Calculated properties

At the MS2 level, half-Heusler TiPtGe (space group F-43m) (+3.6% shear strain between [001] and [110]) (remark: doubtful) shows a mean electron mass of 0.62 m_e.
According to r2SCAN+rVV10, montroydite (HgO) (-1.5% [100] uniaxial strain) has a mean electron mass of 1.02 m_e.